Simulation summary

Crystal & Symmetry & System & Functional & Formation energy [eV per atom] & lab value \\
\hline
In1 Pt1 Y1 & Pnma & - & r²SCAN & -1.10 & - \\
Ba3 Bi4 & I4/mmm & NM calculation & r²SCAN & -0.87 & - \\
CdGaAsO & P2 & - & r²SCAN+rVV10 & -0.87 & - \\
Ag1 O5 Sm1 U1 & P21/c & - & r²SCAN & -2.90 & - \\
Bi4 Ca1 Fr4 Sr3 & Pm & - & r²SCAN+rVV10 & -0.85 & - \\
Ga2 O1 & P-1 & - & r²SCAN & -1.11 & Ga2 O1 (phase not stated): formation enthalpy = -85 kcal/mol (298 K) \\
NbGe5 & P-1 & - & r²SCAN & -0.06 & - \\
Ge1 W2 & P4/nmm & - & r²SCAN & 0.08 & - \\
delta-Ni2Al3 & - & - & r²SCAN & -0.64 & formation enthalpy = -67.5 kcal/mol (298 K) \\
Mg1 O1 Ta1 & P4/nmm & - & r²SCAN & -1.89 & - \\
Hf1 O3 Sn1 & R-3 & - & r²SCAN+rVV10 & -2.75 & - \\
wurtzite GeSi & P63mc & - & r²SCAN+rVV10 & 0.03 & - \\